{"formula": "amorphous In-Zn oxide (In:Zn = 2:1)", "case": "In atom (with a share of the trapped electrons; neighbours O at 2.08, 2.18, 2.24 and 2.50 Å; nearest metal In at 2.88 Å; 1.33 Å from the defect) at an O vacancy (charge 0; the missing O was bonded to 3 In; nearest metals In at 1.3 Å, In at 1.7 Å, In at 3.4 Å, Zn at 3.5 Å and In at 3.5 Å)", "xc": "r2SCAN meta-GGA", "remark": "not checked against measurements; a learned potential made the glass; the structure isn't a minimum in HSE06; it may ionize in a larger cell; includes a lasting rearrangement of the glass; with the core hole its sign may differ", "initial-state In 1s core-level shift (CLS) from the mean In binding energy in the defect-free film [eV]": -0.11, "initial-state In 1s core-level binding energy shift relative to the same atom in the defect-free structure [eV]": 0.13}
{"formula": "C2/m β-Ga₂O₃ with 4.17% V-for-Ga substitution (1.6×10²¹ dopants per cm³)", "case": "periodically repeated neutral dopants, site with 6 O neighbors and point symmetry m, r2SCAN lattice constants of the pristine host, no SOC", "xc": "r2SCAN meta-GGA", "remark": "not checked against measurements", "average energy of the next-to-lowest minority-spin V d band within the conduction band, from the valence band edge [eV]": 5.92, "energy of the bottom of the second-lowest minority-spin vanadium d level in the conduction band above the valence-band maximum [eV]": 5.29, "top of the second-lowest minority-spin V d state within the conduction band, measured from the VBM [eV]": 7.17, "occupation of the second-lowest V-d state within the conduction band (minority-spin channel) [%]": 0.0, "V projection of the second-lowest V d level in the minority-spin conduction band [%]": 57}
{"formula": "N₂(ads) on NH-precovered Mo(321) with a NH areal density of 12.6 × 10^14 cm⁻²", "case": "lateral cell area: 1.11 nm²", "xc": "RPBE//rev-vdW-DF2", "remark": "the same calculation in rev-vdW-DF2 missed its lab check on clean surfaces", "adsorbate binding energy (negative = attractive) [eV]": -0.28, "ΔE_ads relative to the clean surface (positive = weaker adsorption) [eV]": 0.72}
{"formula": "Si-O hydrolysis step in acidic wet etching of SiO₂ (modeled by the Si(OSiH₃)₂F-OSiH₃ cluster) with aqueous H₃O⁺", "case": "with 3 extra explicit water molecules and 1 M etchant, via an associative route", "xc": "PBE0-D3(BJ)/SMD//B3LYP-D4", "remark": "this method missed its lab check; probably too high, as the hydronium must stay beside the bond", "Gibbs free energy barrier at 25 °C (largest rise from the reactants or any preceding minimum) [kJ/mol]": 90.0, "log₁₀(k_TST/s⁻¹) per bond (25 °C, [etchant] = 1 M)": -3.0}
{"formula": "H interstitial (H_i) near the interface, o-HfO₂(100) on a-Al₂O₃", "case": "3.5 Å into the amorphous Al2O3 from interface 1, bonded to 1 O at charge +1, bonded to 2 Al at charge -1, Fermi level at the VBM of orthorhombic HfO2, against H2 molecules", "xc": "HSE06 hybrid DFT", "remark": "one site in one model; not checked against measurements", "formation energy for a defect charge of 0 [eV]": 2.55, "formation energy for a defect charge of -1 [eV]": 5.02}
{"formula": "hydroxylated β-Ga2O3(010), with 5.8 terminal OH and 5.8 bridging OH per nm²", "case": "surface Ga atom (bonded to 5 O, and to F of the adsorbate; 1.9 Å below the adsorbate-free surface's top heavy atom; Ga-O 1.88 to 2.12 Å, Ga-adsorbate F 2.06 Å) beside intact adsorbed MoF6, coverage 0.73 per nm²", "xc": "r2SCAN ΔSCF on r2SCAN+rVV10 geometries", "remark": "its lab check passed, but had no case like this; its calibration, in a metal, may not carry over; at best metastable, as a reacted form is lower; a bond of the surface opens", "Ga 2p3/2 core ionization energy (relative to the vacuum level of the surface with no adsorbate, calibrated using one experimental peak) [eV]": 1123.07}
{"formula": "rutile TiO₂ supercell (8 formula units) with 1 Er substituting for Ti and 1 F for O", "case": "space group Cm, lowest-energy configuration sampled, fully relaxed at zero pressure, a ≤ b in the parent rutile frame", "xc": "DFT-LDA", "remark": "not checked against measurements; functionals disagree on how polar it is; the cell is polar, so this may be a frozen ferroelectric's response; undoped rutile TiO2 comes out much too soft; includes local shifts around the defects", "polarization estimated from nominal ionic charges [μC/cm²]": 9.0}
{"formula": "wurtzite GaN", "sg": "P63mc", "case": "Pd on Ga's site, charge -1, spin 1, about Cs symmetry, nucleus: N with 3 Ga at 1.87 to 1.91 Å and 1 Pd at 2.15 Å, 2.15 Å from the atom with the most spin, mean of 2 alike", "xc": "HSE06 hybrid DFT", "atomic p spin population ρ_p (PAW sphere) [electrons]": 0.071}